Relaxed structures from a DFT study of interstitial O near the interface of amorphous Al2O3 on amorphous InGaZn4O7

They can include metastable forms and reference structures, such as a clean host or a free molecule. Learned potentials proposed many of the starting structures, and made any amorphous part.

A periodic cell (Al52Ga11In11O156Zn44, charge -1, net moment 1 μB), relaxed in r2SCAN:
274
Lattice="11 0 0 0 11 0 0 0 25.5228" pbc="T T T"
Al 3.614 1.357 0.034
Zn 3.553 4.406 0.052
Zn 0.545 1.335 0.214
O 5.507 3.909 0.175
O 8.549 7.75 0.16
Al 10.674 4.579 0.355
Zn 2.218 6.991 0.398
Zn 5.073 8.634 0.377
Ga 6.633 0.501 0.528
Zn 10.498 7.904 0.461
O 6.999 9.733 0.566
In 7.547 5.813 0.675
O 3.194 8.858 0.782
Zn 8.596 2.31 1.437
O 2.97 5.612 1.436
O 5.979 7.204 1.427
O 3.934 1.877 1.691
O 10.403 1.56 1.825
O 6.845 1.387 2.121
O 7.73 3.982 2.07
O 10.837 4.47 2.141
O 0.854 7.603 2.092
In 7.73 8.45 2.112
In 5.662 3.208 2.286
Zn 4.436 6.525 2.397
O 8.639 6.581 2.532
Zn 1.337 5.692 2.587
Zn 2.333 8.921 2.617
Zn 10.723 10.892 2.792
O 9.533 9.363 2.91
Ga 3.024 0.972 3.048
O 1.662 10.701 2.972
Zn 0.307 2.772 3.171
O 4.807 4.871 3.323
Zn 10.455 7.692 3.539
O 3.76 7.937 3.6
O 6.94 9.671 3.572
In 8.895 4.819 3.651
O 4.381 0.012 3.818
O 2.143 2.452 3.789
Zn 6.283 0.689 3.878
Zn 5.259 9.007 4.334
O 5.481 2.551 4.399
O 1.93 5.474 4.447
Ga 8.615 10.048 4.553
O 10.149 3.346 4.695
In 3.392 3.841 4.738
O 10.262 0.176 4.764
Zn 5.712 5.714 4.821
O 0.862 8.374 4.855
O 9.922 6.287 4.98
Zn 2.547 7.326 5.04
O 7.673 0.484 5.332
O 7.541 5.014 5.315
Zn 0.93 10.293 5.307
O 6.347 7.403 5.356
Zn 4.261 0.483 5.716
In 0.337 4.816 5.718
O 8.874 8.643 5.698
Zn 9.402 1.594 5.903
Ga 8.075 6.872 5.898
O 4.626 4.705 6.144
O 5.171 9.784 6.131
O 2.418 0.196 6.187
In 6.404 3.268 6.244
O 1.785 3.513 6.567
In 10.669 7.926 6.616
O 3.199 7.803 6.786
Zn 6.67 10.855 6.911
O 5.354 1.464 7.013
Zn 1.491 1.604 7.017
Zn 5.231 8.108 6.989
O 8.182 2.478 7.169
O 0.534 6.127 7.384
O 0.697 9.521 7.419
Zn 2.732 9.613 7.503
O 10.674 1.455 7.575
O 8.892 6.994 7.655
Zn 4.707 5.207 8.1
Zn 2.28 6.79 8.143
O 6.163 3.954 8.275
O 5.803 6.902 8.273
Ga 1.908 3.813 8.433
Zn 9.695 2.873 8.547
O 6.868 9.897 8.538
Zn 4.241 1.214 8.575
Zn 0 10.838 8.655
Zn 7.024 2.304 8.82
O 2.538 2.114 8.857
O 2.975 5.149 8.933
Zn 10.13 5.718 8.903
O 3.853 10.318 8.933
In 8.246 8.475 9.053
O 0.325 3.963 9.348
O 8.714 4.46 9.411
Zn 7.007 5.404 9.39
O 9.526 10.031 9.712
O 2.372 7.783 9.759
O 5.68 1.402 9.953
O 8.611 1.984 10.086
Zn 5.444 7.48 10.132
Zn 5.715 10.309 10.139
O 1.168 10.951 10.239
O 5.151 5.604 10.327
O 10.5 7.045 10.269
O 7.526 7.136 10.452
In 2.852 9.61 10.704
Ga 8.586 0.294 10.806
In 2.165 1.681 10.957
Ga 1.163 7.21 11
Ga 8.518 3.586 11.177
Zn 0.448 4.403 11.313
Zn 3.58 5.088 11.293
O 4.774 8.813 11.268
Ga 5.431 2.479 11.415
Zn 10.79 9.866 11.359
O 7.165 10.41 11.447
O 3.712 3.134 11.534
O 6.716 3.815 11.477
Zn 9.026 6.941 11.704
O 3.487 0.292 11.836
O 9.656 4.904 11.862
O 1.781 5.74 12.018
O 1.237 8.755 12.014
O 0.732 2.654 12.12
O 9.829 0.338 12.16
O 4.844 5.907 12.622
O 9.456 8.614 12.666
O 8.546 2.571 12.939
Zn 6.59 5.245 12.863
Zn 4.816 7.802 12.99
Zn 7.807 9.565 13.049
O 5.66 1.608 13.147
Ga 10.254 1.879 13.08
Al 4.132 0.556 13.43
O 8.091 6.226 13.64
Zn 0.092 8.565 13.68
Zn 9.762 5.285 13.796
O 3.036 7.576 13.884
Zn 4.355 3.304 14.048
Al 2.093 6.084 14.022
Ga 7.163 2.346 14.134
Zn 1.581 2.742 14.138
O 6.409 8.341 14.117
O 3.207 1.704 14.284
O 2.747 4.433 14.268
O 0.31 6.668 14.259
O 4.273 10.012 14.347
O 0.249 1.252 14.424
O 10.646 3.767 14.424
O 6.275 3.991 14.409
O 7.263 10.661 14.626
O 1.28 9.641 14.83
Al 2.906 8.951 14.948
Al 7.623 7.31 14.979
Al 5.833 9.774 15.253
Al 0.412 0.005 15.563
O 7.853 1.881 15.811
O 9.067 7.843 15.869
Al 8.174 0.176 16.012
O 4.399 5.679 16.034
O 1.914 6.037 16.05
O 9.762 10.43 15.983
Al 10.81 3.793 16.141
Al 5.944 4.76 16.071
Al 0.272 6.71 16.081
O 4.601 3.238 16.175
Al 3.018 4.412 16.171
O 6.871 6.367 16.244
O 1.534 3.263 16.304
O 5.359 0.168 16.567
O 10.16 5.443 16.628
O 3.228 8.454 16.599
O 6.365 8.897 16.709
O 7.43 4.162 17.023
Al 9.776 8.968 16.984
O 0.95 0.531 17.074
Al 4.86 1.782 17.118
O 0.379 8.206 17.076
O 9.891 2.884 17.268
Al 3.512 6.483 17.4
Al 7.995 2.544 17.542
Al 8.577 5.395 17.548
Al 1.645 1.998 17.555
Al 6.434 7.455 17.798
Al 1.969 8.674 17.832
O 7.761 10.984 17.75
O 3.312 1.534 17.965
O 3.105 4.717 17.965
Al 6.094 10.238 17.985
O 6.19 2.328 18.219
O 5.032 6.566 18.444
O 7.796 6.61 18.591
O 2.443 7.211 18.634
O 9.519 9.427 18.687
O 2.235 10.042 18.868
O 1.118 2.926 18.964
O 8.81 1.896 19.102
Al 10.218 3.08 19.116
O 9.189 4.583 19.111
O 6.006 8.82 19.095
Al 8.957 0.133 19.25
O 5.105 0.129 19.341
Al 3.347 0.348 19.277
Al 2.524 4.181 19.512
Al 5.756 3.091 19.728
O 3.959 3.093 20.128
O 6.461 4.688 20.064
O 1.138 5.303 20.07
Al 5.195 5.926 20.078
Al 10.023 8.496 20.082
Al 8.191 5.624 20.162
O 0.747 8.411 20.18
O 10.691 0.258 20.283
Al 2.033 6.965 20.338
Al 1.195 10.147 20.445
O 9.361 6.984 20.486
O 3.575 5.572 20.646
Al 5.053 8.638 20.576
O 7.773 10.804 20.57
O 2.463 0.421 20.818
Al 6.121 0.335 20.87
O 10.525 3.041 20.959
O 3.324 8.332 20.991
O 5.931 2.062 21.16
O 5.859 7.148 21.197
Al 0.561 4.381 21.428
Al 10.746 1.441 21.681
O 9.531 9.188 21.657
O 5.31 9.979 21.671
Al 4.289 2.619 21.861
O 2.174 3.776 22.046
O 8.361 5.551 22.038
O 1.834 6.641 22.148
Al 9.03 7.297 22.203
Al 8.416 10.484 22.24
O 0.956 10.072 22.389
O 9.238 1.134 22.539
Al 3.281 5.331 22.515
Al 2.354 0.324 22.609
O 3.975 1.145 22.79
O 4.716 4.08 22.821
Al 2.979 8.065 22.761
O 1.07 1.626 22.941
O 6.844 0.315 23.01
O 10.777 4.822 22.973
O 7.629 7.95 23.001
Al 5.975 7.215 23.086
O 4.212 6.819 23.172
O 10.435 7.493 23.29
O 7.545 3.376 23.406
Al 8.947 4.582 23.352
Al 10.619 9.307 23.393
Al 5.074 10.558 23.397
O 3.266 9.839 23.493
Al 7.898 1.658 23.567
Al 0.82 6.358 23.672
Al 1.642 3.271 23.776
O 8.97 9.948 23.907
Al 6.035 4.221 24.01
O 2.27 5.094 24.095
O 5.748 8.86 24.097
O 6.543 5.881 24.209
O 1.937 7.865 24.234
Al 7.696 8.893 24.557
O 3.03 2.751 24.749
Al 2.114 9.574 25.01
O 5.042 0.41 25.093
O 0.397 3.164 25.112
O 9.064 4.725 25.135
O 0.293 9.533 25.107
O 8.009 1.475 25.291
O 0.33 6.148 25.436
O 2.165 0.336 25.456

A periodic cell (Al52Ga11In11O156Zn44, net moment 2 μB), relaxed in r2SCAN:
274
Lattice="11 0 0 0 11 0 0 0 25.5228" pbc="T T T"
Al 3.613 1.353 0.052
Zn 3.556 4.396 0.052
Zn 0.545 1.331 0.207
O 5.508 3.899 0.178
O 8.553 7.751 0.171
Al 10.676 4.579 0.357
Zn 2.241 6.97 0.384
Zn 10.508 7.902 0.445
Zn 5.082 8.633 0.385
Ga 6.64 0.503 0.516
O 7 9.733 0.58
In 7.554 5.816 0.667
O 3.201 8.845 0.792
Zn 8.603 2.313 1.428
O 2.982 5.601 1.447
O 5.999 7.197 1.44
O 3.938 1.877 1.709
O 10.41 1.562 1.834
O 6.858 1.377 2.118
O 7.74 3.992 2.067
O 10.84 4.473 2.148
O 0.864 7.605 2.095
In 7.741 8.454 2.119
In 5.677 3.204 2.281
Zn 4.452 6.514 2.398
Zn 1.343 5.7 2.587
O 8.692 6.604 2.561
Zn 2.352 8.905 2.623
Zn 10.71 10.898 2.792
O 9.532 9.367 2.95
O 1.66 10.682 3.039
Ga 3.034 0.961 3.058
Zn 0.317 2.778 3.172
O 4.833 4.873 3.349
Zn 10.464 7.679 3.525
In 8.921 4.823 3.642
O 3.778 7.915 3.62
O 6.945 9.605 3.635
Zn 6.292 0.627 3.843
O 2.144 2.436 3.812
O 4.384 10.986 3.822
O 5.478 2.511 4.375
Zn 5.259 8.961 4.41
O 1.925 5.472 4.457
Ga 8.637 10.03 4.593
O 10.174 3.363 4.707
In 3.392 3.847 4.709
O 10.279 0.17 4.786
Zn 5.701 5.741 4.863
O 0.887 8.373 4.854
O 9.921 6.307 5.04
Zn 2.575 7.316 5.066
Zn 1.007 10.314 5.204
O 7.674 0.474 5.33
O 7.54 5.012 5.274
O 6.332 7.389 5.532
Zn 4.284 0.51 5.708
In 0.346 4.827 5.749
O 8.886 8.654 5.796
Zn 9.44 1.585 5.904
Ga 8.098 6.869 5.912
In 6.454 3.221 6.142
O 4.625 4.656 6.14
O 2.431 0.22 6.183
O 5.128 9.787 6.168
O 1.804 3.556 6.625
In 10.712 7.946 6.606
O 3.231 7.78 6.812
Zn 6.675 10.839 6.9
O 5.39 1.474 7.028
Zn 1.514 1.632 7.011
O 8.208 2.467 7.143
Zn 5.295 8.194 7.186
O 0.551 6.161 7.421
O 0.728 9.507 7.463
Zn 2.751 9.612 7.456
O 10.703 1.485 7.592
O 8.746 6.907 7.729
O 6.318 4.033 8.136
Zn 4.718 5.115 8.051
Zn 2.329 6.801 8.186
Zn 9.71 2.878 8.55
Ga 1.946 3.821 8.487
O 5.617 6.858 8.457
O 6.798 9.724 8.452
Zn 4.244 1.187 8.569
Zn 0.038 10.856 8.652
Zn 7.011 2.335 8.778
O 2.567 2.12 8.883
Zn 7.293 5.647 8.899
O 3.859 10.304 8.91
O 3.043 5.145 9.043
Zn 10.24 5.723 8.955
In 8.333 8.53 9.123
O 0.373 3.985 9.4
O 8.774 4.481 9.373
O 9.526 10.133 9.713
O 2.382 7.746 9.817
O 5.697 1.413 9.926
O 8.573 2.044 10.078
O 5.468 5.094 10.133
Zn 5.724 10.227 10.087
O 10.476 7.122 10.268
O 1.185 10.96 10.251
O 7.553 7.133 10.436
Zn 5.529 7.197 10.418
In 2.872 9.603 10.683
Ga 8.577 0.375 10.837
In 2.158 1.685 10.98
Ga 1.133 7.244 11.041
Ga 8.465 3.671 11.126
Zn 3.574 5.074 11.173
O 4.797 8.801 11.214
Ga 5.399 2.426 11.417
Zn 0.451 4.408 11.368
Zn 10.803 9.955 11.402
O 7.172 10.41 11.399
O 6.648 3.823 11.514
O 3.707 3.149 11.557
Zn 9.013 6.96 11.73
O 3.516 0.298 11.82
O 9.64 4.934 11.849
O 1.774 5.755 12.022
O 1.23 8.796 12.033
O 9.818 0.418 12.179
O 0.743 2.666 12.156
O 4.935 6.166 12.162
O 9.439 8.655 12.653
O 8.487 2.622 12.899
Zn 6.501 5.315 12.87
Zn 4.767 7.939 13.017
Zn 7.785 9.594 13.038
Ga 10.216 1.972 13.131
O 5.644 1.607 13.158
Al 4.129 0.525 13.433
O 8.051 6.243 13.628
Zn 0.061 8.578 13.685
Zn 9.713 5.285 13.796
O 3.034 7.546 13.886
Al 2.052 6.07 14.012
Ga 7.137 2.404 14.125
Zn 1.59 2.7 14.149
Zn 4.327 3.25 14.075
O 6.393 8.345 14.119
O 2.748 4.423 14.241
O 0.262 6.664 14.222
O 3.197 1.648 14.311
O 4.263 9.969 14.336
O 0.231 1.245 14.423
O 10.559 3.728 14.4
O 6.214 4.05 14.376
O 7.244 10.659 14.619
O 1.267 9.626 14.84
Al 7.61 7.32 14.986
Al 2.881 8.919 14.963
Al 5.827 9.775 15.269
Al 0.395 10.998 15.563
O 7.825 1.898 15.783
O 9.084 7.821 15.853
Al 8.163 0.192 15.994
O 4.368 5.691 16.021
O 1.854 6.018 15.997
O 9.741 10.422 15.969
Al 10.774 3.771 16.122
Al 5.915 4.774 16.077
Al 0.214 6.713 16.055
O 4.591 3.242 16.166
Al 2.98 4.433 16.155
O 6.843 6.377 16.238
O 1.508 3.256 16.272
O 5.339 0.159 16.562
O 10.127 5.42 16.595
O 3.214 8.424 16.608
O 6.397 8.905 16.713
O 7.408 4.161 17.008
Al 9.76 8.966 16.982
O 0.926 0.529 17.074
Al 4.843 1.781 17.113
O 0.361 8.194 17.076
O 9.865 2.865 17.259
Al 3.518 6.49 17.412
Al 1.628 1.998 17.542
Al 7.97 2.536 17.542
Al 8.565 5.38 17.546
O 7.752 0.023 17.737
Al 6.432 7.46 17.805
Al 1.946 8.657 17.843
O 3.078 4.726 17.944
O 3.295 1.534 17.953
Al 6.095 10.249 17.99
O 6.171 2.332 18.212
O 5.035 6.554 18.442
O 7.795 6.608 18.58
O 2.435 7.199 18.639
O 9.492 9.431 18.679
O 1.103 2.936 18.941
O 2.23 10.038 18.858
O 8.79 1.908 19.114
Al 10.206 3.078 19.114
O 9.186 4.584 19.103
O 5.986 8.822 19.088
O 5.098 0.135 19.337
Al 8.949 0.144 19.252
Al 3.337 0.348 19.268
Al 2.512 4.183 19.496
Al 5.747 3.094 19.727
O 3.947 3.101 20.115
O 6.46 4.689 20.062
O 1.136 5.297 20.077
Al 5.194 5.927 20.086
Al 10.009 8.501 20.076
Al 8.19 5.623 20.161
O 0.736 8.411 20.161
O 10.681 0.256 20.275
Al 2.027 6.961 20.344
Al 1.188 10.145 20.436
O 9.35 6.989 20.483
O 3.572 5.576 20.648
Al 5.042 8.642 20.579
O 7.76 10.803 20.566
O 2.451 0.426 20.807
Al 6.11 0.342 20.874
O 10.53 3.035 20.956
O 3.312 8.336 20.992
O 5.915 2.067 21.159
O 5.855 7.154 21.198
Al 0.566 4.37 21.434
Al 10.743 1.434 21.68
O 9.525 9.188 21.656
O 5.3 9.983 21.673
Al 4.266 2.627 21.856
O 8.366 5.548 22.037
O 2.181 3.765 22.055
O 1.83 6.64 22.153
Al 9.028 7.296 22.203
Al 8.407 10.483 22.238
O 0.954 10.067 22.376
O 9.233 1.13 22.534
Al 3.282 5.333 22.518
Al 2.35 0.32 22.598
O 3.965 1.146 22.784
O 4.712 4.082 22.823
Al 2.973 8.069 22.764
O 1.065 1.616 22.949
O 6.837 0.319 23.009
O 10.782 4.815 22.977
O 7.628 7.944 23.009
Al 5.972 7.218 23.09
O 4.208 6.825 23.174
O 10.433 7.493 23.294
O 7.546 3.378 23.408
Al 8.95 4.579 23.351
Al 10.616 9.31 23.387
Al 5.067 10.565 23.398
O 3.257 9.846 23.503
Al 7.897 1.659 23.561
Al 0.817 6.356 23.673
Al 1.641 3.264 23.783
O 8.965 9.948 23.907
Al 6.034 4.218 24.009
O 2.274 5.091 24.101
O 5.75 8.864 24.104
O 6.535 5.88 24.215
O 1.935 7.865 24.241
Al 7.695 8.892 24.56
O 3.022 2.739 24.761
Al 2.116 9.571 25.022
O 5.042 0.414 25.097
O 0.393 3.161 25.118
O 9.068 4.729 25.136
O 0.293 9.539 25.103
O 8.017 1.475 25.286
O 0.337 6.145 25.441
O 2.168 0.324 25.514

A periodic cell (Al52Ga11In11O156Zn44, charge -2), relaxed in r2SCAN:
274
Lattice="11 0 0 0 11 0 0 0 25.5228" pbc="T T T"
Al 3.628 1.347 0.043
Zn 3.557 4.396 0.075
Zn 0.556 1.315 0.233
O 5.514 3.883 0.187
O 8.563 7.744 0.174
Al 10.69 4.575 0.334
Zn 2.21 6.987 0.427
Zn 5.082 8.614 0.4
Ga 6.642 0.484 0.543
Zn 10.506 7.897 0.51
O 7.003 9.713 0.589
In 7.567 5.795 0.696
O 3.202 8.844 0.803
O 5.997 7.182 1.435
Zn 8.628 2.273 1.465
O 2.993 5.611 1.451
O 3.97 1.848 1.699
O 10.434 1.53 1.841
O 6.883 1.339 2.146
O 7.769 3.955 2.076
O 10.896 4.47 2.097
O 0.873 7.59 2.115
In 7.747 8.431 2.141
In 5.709 3.183 2.307
Zn 4.459 6.515 2.427
O 8.666 6.559 2.528
Zn 1.362 5.682 2.627
Zn 2.369 8.896 2.68
O 9.543 9.352 2.949
O 1.694 10.69 2.935
Zn 10.752 10.883 2.865
Ga 3.07 0.935 3.067
Zn 0.388 2.785 3.125
O 4.856 4.866 3.349
Zn 10.505 7.707 3.607
In 8.963 4.812 3.659
O 3.797 7.908 3.655
O 6.938 9.555 3.663
O 2.202 2.432 3.788
O 4.425 10.971 3.828
Zn 6.332 0.622 3.906
O 5.538 2.512 4.386
O 1.983 5.443 4.473
Zn 5.268 8.956 4.528
O 10.282 3.402 4.603
Ga 8.617 10.007 4.618
In 3.442 3.812 4.73
O 10.279 0.123 4.827
Zn 5.722 5.739 4.869
O 0.938 8.352 4.885
O 9.993 6.282 5.018
Zn 2.605 7.278 5.116
O 7.555 5.085 5.239
O 7.644 0.401 5.407
Zn 0.96 10.266 5.409
O 6.323 7.383 5.609
Zn 4.343 0.54 5.705
O 8.941 8.584 5.723
In 0.376 4.791 5.761
Ga 8.118 6.85 5.936
Zn 9.417 1.487 5.98
O 2.469 0.257 6.144
O 4.699 4.601 6.141
In 6.532 3.199 6.204
O 5.018 9.763 6.281
O 1.86 3.558 6.663
In 10.72 7.904 6.685
O 8.486 2.877 6.858
O 3.318 7.662 6.862
O 5.356 1.491 7.032
Zn 1.544 1.626 7.035
Zn 6.672 10.706 7.132
Zn 5.354 7.99 7.295
Zn 3.005 9.6 7.342
O 0.618 6.119 7.44
O 0.86 9.475 7.391
O 10.743 1.435 7.614
O 8.853 6.928 7.716
Zn 4.655 4.881 8.055
Zn 2.382 6.747 8.248
O 6.245 3.823 8.293
O 7.846 0.507 8.463
Zn 9.633 2.843 8.521
Ga 1.917 3.806 8.536
O 6.497 9.133 8.451
Zn 4.261 1.211 8.602
O 5.548 6.51 8.611
Zn 0.112 10.785 8.606
Zn 6.996 2.159 8.808
O 2.557 2.109 8.918
Zn 10.202 5.706 8.928
Zn 7.188 5.469 9.003
O 3.815 10.328 8.963
O 3.085 5.057 9.172
In 8.236 8.408 9.258
O 0.348 3.998 9.413
O 8.755 4.491 9.385
O 9.69 9.846 9.603
O 2.352 7.682 9.872
Zn 5.641 10.144 10.041
O 5.605 1.324 10.066
Ga 8.5 0.256 10.23
O 8.843 2.097 10.236
O 10.431 7.048 10.306
O 1.129 10.941 10.288
Zn 5.476 7.242 10.404
O 7.476 6.931 10.522
In 2.805 9.582 10.705
In 2.138 1.658 10.984
O 7.313 10.078 11.04
Ga 8.446 3.663 11.143
Ga 1.072 7.202 11.071
Zn 3.435 5.076 11.244
O 4.708 8.79 11.27
Zn 10.707 9.84 11.335
Ga 5.388 2.458 11.448
O 6.615 3.852 11.411
Zn 0.362 4.358 11.372
O 3.678 3.164 11.601
Zn 8.97 6.901 11.785
O 3.419 0.269 11.876
O 9.595 4.922 11.899
O 9.5 0.194 12.038
O 4.903 6.086 11.974
O 1.175 8.768 12.038
O 0.62 2.57 12.098
O 1.675 5.715 12.082
O 9.402 8.557 12.723
Zn 6.466 5.306 12.777
Ga 10.096 1.696 12.869
Zn 8.008 9.908 12.85
O 8.511 2.656 13.002
Zn 4.717 7.795 12.995
O 5.593 1.604 13.204
Al 4.037 0.541 13.468
O 7.989 6.18 13.674
Zn 0.04 8.572 13.699
Zn 9.631 5.212 13.838
O 2.979 7.519 13.9
Zn 4.252 3.25 14.029
Al 1.977 6.053 14.036
Ga 7.104 2.426 14.14
Zn 1.418 2.73 14.119
O 6.219 8.214 14.191
O 0.038 1.224 14.332
O 3.06 1.687 14.278
O 6.164 4.061 14.345
O 2.725 4.441 14.268
O 0.242 6.701 14.289
O 4.2 10 14.369
O 10.764 3.913 14.483
O 7.242 10.556 14.563
O 1.239 9.657 14.825
Al 2.845 8.921 14.945
Al 7.551 7.315 14.976
Al 5.791 9.689 15.203
Al 0.337 0.027 15.511
O 7.755 1.848 15.796
O 8.993 7.851 15.884
Al 8.095 0.142 15.973
O 4.366 5.686 16.041
O 9.705 10.432 15.979
Al 5.898 4.761 16.052
O 1.845 6.006 16.07
Al 0.21 6.713 16.092
O 4.576 3.224 16.154
Al 10.815 3.849 16.193
Al 2.983 4.409 16.162
O 1.522 3.255 16.32
O 6.879 6.344 16.295
O 5.345 0.165 16.544
O 3.173 8.426 16.599
O 10.1 5.469 16.681
O 6.323 8.889 16.715
O 0.913 0.546 17.01
O 7.385 4.13 16.981
Al 9.727 8.973 16.977
Al 4.84 1.772 17.106
O 0.331 8.211 17.079
O 9.86 2.882 17.246
Al 3.474 6.483 17.405
Al 1.623 1.984 17.546
Al 7.97 2.526 17.519
Al 8.476 5.415 17.521
O 7.729 10.968 17.735
Al 6.401 7.461 17.817
Al 1.92 8.666 17.833
O 3.29 1.519 17.96
O 3.091 4.709 17.966
Al 6.061 10.234 17.966
O 6.162 2.317 18.219
O 4.991 6.581 18.457
O 7.742 6.606 18.631
O 2.402 7.205 18.64
O 9.492 9.42 18.69
O 2.188 10.048 18.855
O 1.088 2.912 18.957
O 8.79 1.877 19.082
Al 10.179 3.077 19.104
O 9.124 4.56 19.093
O 5.99 8.827 19.102
Al 8.928 0.118 19.237
O 5.077 0.118 19.336
Al 3.321 0.336 19.274
Al 2.503 4.167 19.509
Al 5.727 3.08 19.724
O 3.932 3.077 20.132
O 6.427 4.674 20.067
O 1.124 5.289 20.077
Al 5.177 5.923 20.083
Al 10.006 8.482 20.078
Al 8.172 5.612 20.164
O 0.73 8.405 20.188
O 10.678 0.25 20.287
Al 2.018 6.956 20.346
O 9.367 6.959 20.485
Al 1.173 10.139 20.454
Al 5.044 8.63 20.583
O 7.758 10.804 20.571
O 3.561 5.563 20.653
O 2.457 0.395 20.826
Al 6.102 0.325 20.857
O 10.501 3.037 20.953
O 3.315 8.325 20.993
O 5.911 2.048 21.155
O 5.851 7.141 21.203
Al 0.547 4.367 21.435
O 9.505 9.173 21.648
Al 10.735 1.437 21.679
O 5.306 9.972 21.676
Al 4.276 2.608 21.866
O 8.343 5.543 22.037
O 2.163 3.766 22.052
O 1.831 6.635 22.155
Al 9.028 7.289 22.201
Al 8.408 10.478 22.241
O 0.945 10.059 22.399
O 9.232 1.125 22.544
Al 3.274 5.32 22.523
Al 2.347 0.307 22.62
O 3.964 1.136 22.798
O 4.709 4.066 22.829
Al 2.979 8.055 22.768
O 1.067 1.616 22.93
O 6.843 0.305 23.021
O 10.764 4.822 22.971
O 7.63 7.93 23.017
Al 5.975 7.2 23.098
O 4.211 6.807 23.173
O 10.436 7.489 23.282
O 7.54 3.362 23.412
Al 8.935 4.578 23.353
Al 10.618 9.296 23.414
Al 5.078 10.545 23.406
O 3.268 9.823 23.496
Al 7.898 1.645 23.581
Al 0.819 6.358 23.678
Al 1.646 3.253 23.783
O 8.967 9.937 23.909
Al 6.031 4.205 24.024
O 2.266 5.079 24.1
O 5.75 8.847 24.11
O 6.539 5.865 24.221
O 1.945 7.854 24.246
Al 7.701 8.877 24.573
O 3.032 2.744 24.767
Al 2.123 9.557 25.028
O 5.055 0.4 25.096
O 0.389 3.141 25.098
O 9.071 4.724 25.129
O 0.299 9.518 25.121
O 8.016 1.462 25.304
O 2.177 0.328 25.433
O 0.333 6.153 25.431
